DFT results

| formula | space group | system | theory | remark | result | experiment |
|---|---|---|---|---|---|---|
| (001)-oriented CrBr2 surface | P42/mnm, No. 136 | 5.6 Å thick film | PBEsol | doubtful | workfunction 5.0 eV | - |
| Ga4S4TeSe | Imm2 | - | HSE06 | - | computed band-gap energy 3.1 eV | - |
| GaScN2 | C2/m, No. 12 | - | PET-OMAD-S (machine-learned potential) | - | atomic volume 10 Å^3/atom | - |
| L12 Fe3Ge | - | indium atom occupying a germanium lattice site (InGe), site fraction 1/8 | MACE-MPA-0 (machine-learned potential) | - | substitution energy 1.3 eV | - |
| Sn3La5Br | P63/mcm, No. 193 | neutral lanthanum vacancy defect (VLa) (7-fold site), 36 atoms per supercell, pure elements as reference | HSE06 | doubtful: it includes the strain energy of another functional's geometry | formation energy 2.4 eV | - |
| ScYAsSe | R3m, No. 160 | neutral scandium vacancy defect (VSc), 28 atoms per supercell, pure elements as reference | HSE06 | doubtful: it includes the strain energy of another functional's geometry | formation energy 2.8 eV | - |
| SnAg6Mg8 | - | film, in (10-11) orientation,, ~13 Å thick, indexed on the ordered crystal's axes, outermost Ag replaced by Zn | HSE06 | - | average DOS within approximately ±0.2 eV of the Fermi level 0.361 states/eV per atom | - |
| (10-10)-oriented SnIrLu surface | P-62m, No. 189 | 12.9 Å thick film | PBEsol | - | workfunction 3.8 eV | - |
| Mo3Ti | Fm-3m, No. 225 | scandium atom occupying a titanium lattice site (ScTi), site fraction 1/8 | HISS | - | average DOS within approximately ±0.4 eV of the Fermi level 0.718 states/eV per atom | - |
| Cu4Cd2Ge2SeSTe6 | Cm | - | HSE06 | - | formation energy from the elements -0.3 eV/atom | - |
| ZnMg3Ge2Si2O12 | P1, No. 1 | - | vdW-DF-C09 | - | conduction-band effective mass 0.39 m0 | - |
| (001)-oriented RuAs3 surface | P-1, No. 2 | 11.6 Å thick film | SevenNet-l3i5 (machine-learned potential) | - | E_surf 0.8 J/m^2 | - |
| V3HfO8 | Pmmm, No. 47 | iron atom occupying a vanadium lattice site (Fe_V) (site 1 of 3), site fraction 1/9 | r2SCAN+rVV10 | - | average DOS within approximately ±0.4 eV of the Fermi level 0.284 states/eV per atom; near-EF spin polarization 89.77 %; total magnetization of the cell 12 μ_B; largest on-site spin moment 3.983 μ_B | - |
| Mg2SiO4 | Fd-3m, No. 227 | selenium atom occupying an oxygen lattice site (SeO), site fraction 1/16 | HSE06 | - | computed largest energy gap near the Fermi level 3.625 eV; computed HOMO-LUMO gap 3.625 eV | undoped Mg2SiO4 (forsterite, Pnma): band gap 8.8 eV (298 K, approximate value) |
| AlB2-type MoB2 | - | neutral molybdenum vacancy defect (VMo), Mo-rich limit, 24-atom supercell | AM05 | doubtful: it includes the strain energy of another functional's geometry | formation energy 0.8 eV | - |
| (110)-oriented Ga2InSb3 surface | C2221, No. 20 | 12.0 Å thick film | HSE06 | doubtful: it includes the strain energy of another functional's geometry | E_surf 0.4 J/m^2 | - |
| KGeF3 | P21/m, No. 11 | - | HSE06 | - | computed lowest direct bandgap 5.364 eV | - |
| MnGeCl4 | C2/m | sheet, 2 layers | rVV10 | - | electron affinity χ 4.6 eV | - |
| (010)-oriented GaIn4Te3Se2 surface | R3m, No. 160 | 6.3 Å thick film | r2SCAN | - | average DOS within approximately ±0.2 eV of the Fermi level 0.215 states/eV per atom | - |
| ZnPt4Fe | P4/mmm, No. 123 | - | PBEsol | - | atomic volume 14 Å^3/atom | - |
| TiCuNaF6 | P312, No. 149 | - | r2SCAN | - | atomic volume 12 Å^3/atom | - |
| Co2FeS4 | I41/amd, No. 141 | - | PBEsol+DMFT | - | maximum long-time d-shell magnetic moment in the paramagnetic phase 1.052 μ_B; maximum instantaneous local moment of a d shell 2.075 μ_B | - |
| HfTe2 | R-3m, No. 166 | two-dimensional (2D) nanosheet, 1L nanosheet | LDA | doubtful | workfunction 5.0 eV | - |
| WTi2ZrN2 | Amm2, No. 38 | - | PET-OMAD-S (machine-learned potential) | - | wavenumber of the lowest-lying optical phonon at the Brillouin zone centre (negative if imaginary) 102.3 cm-1 | - |